Computed values

compound, symmetry, case, functional, remark, result, measured
yellow TlI, -, -, r2SCAN+rVV10, -, Voigt–Reuss–Hill shear modulus 8.21 GPa; VRH Young's modulus 21.46 GPa; ν_VRH 0.307, -
HfN, "P63/mmc, No. 194", +1% equibiaxial strain in (0001), DFT-PBEsol, -, Fermi-level density of states 0.266 states/eV per atom; E_strain 4.222 meV/atom; average in-plane stress (tensile positive) 6.318 GPa, -
CuCoOS, Cm, -, PET-OMat-S (machine-learned potential), -, average volume per atom 14.7 Å3/atom, -
Cd2SnGeO6, R3, +0.5% biaxial strain in the (0001) plane, HSE06@PBE, -, theoretical lowest direct bandgap 2.027 eV, -
R8 Si, -, -, DFT-PBEsol, -, structural energy difference relative to the Ia-3 form -4.21 meV/atom, -
Cs2SnI6, Fm-3m, -0.5% biaxial strain in the (110) plane, PBE+D3, without LO-TO splitting, top zone-centre optical mode 145 1/cm, -
MgRuP2, "R3m, No. 160", -, PET-MAD-S 1.6 (machine-learned potential), -, heat of formation -0.22 eV per atom, -
MnO2, "P42nm, No. 102", -, DFT-r2SCAN, -, electron effective mass 1.29 m₀, -
ordered RuBr1.5I1.5, "Amm2, No. 38", -, PBE+D3(BJ), -, average volume per atom 28.7 Å3/atom, -
cubic Cs3Sb, -, "ε_[110] = -3%, uniaxial", DFT-PBEsol, -, electron effective mass 0.14 m₀, -
Cs2CuCl4, I4/mmm, -, DFT (LDA), -, heat of formation -1.69 eV per atom, -
ordered LiTa0.5Nb0.5O3, "Amm2, No. 38", +3% equibiaxial strain in (100), DFT-PBE, -, longest Li bond length in the first coordination shell 2.152 angstrom; strain perpendicular to the (100) plane -1.377 %, -
Ca2MnVO6, "P4/mmm, No. 123", -, DFT-PBEsol, -, magnetic moment 0.28 Bohr magnetons per atom, -
FeCo2Pd, "P4mm, No. 99", -, DFT-PBE, -, density of states within about 0.2 eV of the Fermi energy 0.864 states/eV per atom; average Fermi velocity 3.332 10⁵ m/s; spin polarization around the Fermi energy -63.31 %; largest atomic spin magnetic moment 2.859 μB; intraband plasma frequency ωp (isotropic average) 6.123 eV; ωp (basal plane) 6.471 eV, -
PbSi5C6, "P3m1, No. 156", -, GFN1-xTB (tight binding), -, theoretical VBM–CBM gap 1.63 eV, -
CdAs, "Pbca, No. 61", -, LAK, doubtful: it includes the strain energy of another functional's geometry, heat of formation -0.16 eV per atom, -
CuAu-ordered Ga0.5Al0.5N, -, -, vdW-DF, -, softest optical mode frequency at q = 0 (negative if unstable) 248.6 1/cm, -
AlIn2Ga3As6, "Cm, No. 8", -, DFT-PBEsol, doubtful: the gap is so narrow that the bands may be crossed or inverted, theoretical VBM–CBM gap 0.09 eV, -
MnSnNBi, P3m1, -, RPBE, not the ground state, theoretical VBM–CBM gap 0.00 eV, -
CoNi, "R-3m, No. 166", -, DFT-PBEsol, -, average volume per atom 10.4 Å3/atom, -
theta-TaN, "P-6m2, No. 187", -, DFT-PBE, -, lattice parameter a 2.950 angstrom; unit-cell parameter c 2.898 angstrom; volumetric mass density 14.82 g/cc; mean nearest-neighbour distance 2.236 angstrom; smallest first-neighbour distance of tantalum 2.236 angstrom; longest Ta bond length in the first coordination shell 2.236 angstrom, "a = 2.925, c = 2.876 Å (δ, WC type, N-deficient, TaN0.80-TaN0.90); TaN (hexagonal, P-62m): density 14.1 g/cm³ (directly measured, not X-ray density)"
Ta2O5, "Pbam, No. 55", +2.4% equibiaxial strain in (010), DFT-r2SCAN, doubtful, harmonic mean of the directional hole effective masses 5.284 m₀, -
Li3CuB4C4, "P2/m, No. 10", "[001] axis strained by +3%, remaining dimensions unchanged", PBEsol0, -, theoretical VBM–CBM gap 1.50 eV, -
ZrSeTe, -, sheet, DFT-HSE06, -, theoretical VBM–CBM gap 1.06 eV, -